Calculations on GaTi2N (space group R3m) with PBEsol+SOC (remark: doubtful: it includes the strain energy of another functional's geometry) yield a ΔHf of -1.33 eV atom⁻¹.
With r²SCAN, we obtain for delafossite copper scandium oxide (space group R-3m) a highest Γ-point phonon frequency of the simulation cell of 700.6 1/cm.